Calculated properties

Crystal & Symmetry & System & Functional & Remark & Result \\
\hline
tetragonal LaMo2Si2C & P4/mmm & - & r2SCAN meta-GGA & - & enthalpy of formation -0.5 eV/atom \\
IrRhCuSi & F-43m & - & DFT-LDA & - & density of states within about 0.2 eV of the Fermi energy 0.336 states/eV per atom; mean carrier speed at the Fermi energy 6.358 10⁵ m/s \\
rhombohedral In4GaP3As2 & R3m & - & N12-SX & - & calculated bandgap 0.8 eV \\
tetragonal BaZn2GeGa & I4mm & - & GGA-PBEsol & - & B0 59 GPa \\
tetragonal tin selenide (SnSe2) & I-42d & - & HSE06 hybrid DFT & - & lowest zone-centre optic mode frequency (negative when imaginary) 41.85 cm⁻¹ \\
trigonal TiP2O6F2 & P-3m1 & +1.5% biaxial strain in the (0001) plane, other dimensions held & SevenNet-l3i5+D3(BJ) (machine-learned potential) & without LO-TO splitting & ω_max(Γ) 1100 cm⁻¹ \\
1T-NbSe2 & - & - & BEEF-vdW & without LO-TO splitting & ω_max(Γ) 297 cm⁻¹ \\
tetragonal tantalum selenide (Ta2Se) & P4/nmm & -0.8% uniaxial strain along [110] & MN15-L & - & density of states within about 0.2 eV of the Fermi energy 0.624 states/eV per atom \\